Simulation summary

hexagonal Y3Au2Al3 (space group P-62m), Pt_Au, 16.7% Pt / MN12-SX / average DOS within approximately ±0.4 eV of the Fermi level 0.512 states/eV per atom
monoclinic SiGe3C4 (space group Cm) / DFT-r2SCAN / E_mix (ref. SiC and GeC, both P63mc) 9.082 meV/atom
tetragonal K2AuBr4 (space group P4/mmm) / HISS / average DOS within approximately ±0.4 eV of the Fermi level 0.297 states/eV per atom
monoclinic BeZnSe2 (space group Cm), V_Be⁰ (site 2 of 2), 32-atom cell, from the pure elements / r²SCAN+D4 (remark: doubtful: it includes the strain energy of another functional's geometry) / ΔE_f 3.90 eV
tetragonal Pd12Zn3Bi (space group P4/mmm), Al_Zn (site 2 of 2), 1 in 6 / PET-MAD-S 1.6 (machine-learned potential) / substitutional energy -1.09 eV
chalcopyrite zinc tin diarsenide (space group I-42d), Sc_Zn, 1 in 8 / DFT-HSE06 / substitutional energy -0.21 eV
tetragonal NbPd2Al3(101) surface (space group P4/mmm), 14.1 Å film / DFT-PBEsol / average DOS within approximately ±0.2 eV of the Fermi level 0.400 states/eV per atom
tetragonal Fe3Pt2Ni7 (space group P-4m2), Co_Fe (next to 8 Ni and 4 Pt), 16.7% Co / DFT-r2SCAN / average DOS within approximately ±0.4 eV of the Fermi level 0.703 states/eV per atom / spin polarisation in the vicinity of the Fermi level -60.26 % / total spin magnetic moment of the cell 30.17 Bohr magnetons / largest atomic spin magnetic moment 3.334 Bohr magnetons
alpha-phosphorus(V) nitride (space group C2/c), Se_N (site 2 of 3), 1 in 20 / DFT-r2SCAN / total spin magnetic moment of the cell 1 Bohr magnetons / largest atomic spin magnetic moment 0.095 Bohr magnetons
2H-YCuO2, P_Cu, 1 in 8 / DFT-HSE06 / cell parameter a 3.529 Å / c 11.42 Å / average bond length at the dopant site (2 nearest neighbors) 1.865 Å / ΔV/V (per-atom volumes) 0.465 %
triclinic Ta3S5 (space group P1), As_S (site 7 of 10), 1 in 20 / DFT-r2SCAN / cell parameter a 5.808 Å / lattice parameter b 7.132 Å / c 7.896 Å / average bond length at the dopant site (3 nearest neighbors) 2.577 Å / ΔV/V (per-atom volumes) 0.517 %
tetragonal Y3NbRu4(110) surface (space group P4/mmm), 4.6 Å film / DFT-r2SCAN / work function Φ 2.88 eV
tetragonal Ba2NiN2(001) surface (space group I4/mmm), 12.6 Å film / DFT-HSE06 / CBM depth below vacuum 0.93 eV
hexagonal YTaN2 (space group P6_3/mmc) / DFT-PBEsol (remark: without LO-TO splitting) / highest phonon wavenumber at q = 0 (without LO–TO splitting) 659 cm-1
tetragonal Hf2ZnIn(110) surface (space group P4/mmm), 10.7 Å film / DFT (LDA) / work function Φ 4.23 eV
rhombohedral Cr2Hf2C3 (space group R3m) / DFT-PBEsol (remark: doubtful) / average DOS within approximately ±0.4 eV of the Fermi level 0.478 states/eV per atom / largest atomic spin magnetic moment 0.665 Bohr magnetons
MgLaCu2 (space group P63/mmc) / DFT-PBEsol / average DOS within approximately ±0.2 eV of the Fermi level 0.801 states/eV per atom
hexagonal Cu6InSn (space group P-6m2) / DFT-PBEsol (remark: without LO-TO splitting) / highest phonon wavenumber at q = 0 (without LO–TO splitting) 228 cm-1
GaBNP, freestanding sheet / DFT-PBEsol / cell parameter a 3.234 Å / lattice parameter b 5.633 Å / thickness between the outermost atoms 3.257 Å
Sr5CaZn4 (space group P4/mmm) / DFT-r2SCAN / atomic volume 33.0 Å3/atom
tetragonal MgV2O4 (space group I4_1/amd), Ru_V, 1 in 8 / DFT-PBEsol / average DOS within approximately ±0.4 eV of the Fermi level 0.611 states/eV per atom / spin polarisation in the vicinity of the Fermi level 4.14 % / total spin magnetic moment of the cell 1.345 Bohr magnetons / largest atomic spin magnetic moment 1.484 Bohr magnetons
tetragonal Hf2NbGa(110) surface (space group P4/mmm), 12.1 Å film / DFT-PBEsol / average DOS within approximately ±0.2 eV of the Fermi level 1.136 states/eV per atom
trigonal AlAsSiS (space group P3m1), freestanding sheet, 2 layers / evGW0@r²SCAN / calculated smallest direct gap 3.137 eV
trigonal Hf6CN (space group P-31c), H_i⁰, 32-atom cell, from the pure elements / DFT-r2SCAN / ΔE_f -0.72 eV
orthorhombic YB2C (space group Pbam) / PET-OMat-S (machine-learned potential) / bulk elastic modulus 175 GPa
tetragonal ScAgTe2 (space group P-42_1m), V_Ag⁰, 32-atom cell, from the pure elements / DFT-PBEsol / ΔE_f 0.63 eV
monoclinic HfZrSSe3 (space group Cm), freestanding sheet, 2 layers / PET-MAD-S 1.6+D3(BJ) (machine-learned potential) / energy of cleavage 0.34 J m-2
orthorhombic Pt5Cu6Zn(001) surface (space group Immm), 11.4 Å film / DFT-r2SCAN / mean nearest-neighbour distance 2.591 Å / film thickness measured between the outermost atomic centers 9.528 Å / minimum nearest-neighbour distance 2.551 Å
GdB2 (gadolinium diboride), (11-20)-oriented slab, about 8 Å thick, with Sc for the outermost Gd / DFT-HSE06 / calculated electronic band gap 0.00 eV
SrHOBr (space group P63mc), (11-20) surface, 4.1 Å film / r²SCAN+D3(BJ) / CBM depth below vacuum 1.60 eV
La2Pt4SnSi3 (space group P-4m2), neutral Pt-on-La antisite, 30-atom cell, from the pure elements / DFT-PBEsol / ΔE_f 4.52 eV
monoclinic CoAlSi (space group P2_1/m), Cu_Co, 1 in 12 / DFT-r2SCAN / substitutional energy 1.08 eV